First-principles data

crystal & symmetry & system & method & calculated widest gap near the Fermi level [eV] & calculated gap between filled and empty levels [eV] \\
\hline
Pd3ZnO6 & Cmmm & - & DFT-HSE06 & 1.085 & 1.085 \\
rhombohedral Mg3MoO6 & R-3 & Ta at the Mo position (site 1 of 2), 1-in-4 replacement & DFT-PBEsol & 2.611 & 0.000 \\